First-principles data

BaBi4O9 in P2/c | r2SCAN | formation energy from the elements: -1.4 eV/atom